Simulation summary

Ta3NbC4 [No. 221]; PBEsol (remark: doubtful: it includes the strain energy of another functional's geometry); ΔH_mix relative to TaC (Fm-3m) and NbC (Fm-3m) -2.359 meV atom⁻¹
TaNb3C4 [No. 221]; PBE; ΔH_mix relative to TaC (Fm-3m) and NbC (Fm-3m) -2.571 meV atom⁻¹; ω_max(Γ) of the simulation cell 586.2 cm⁻¹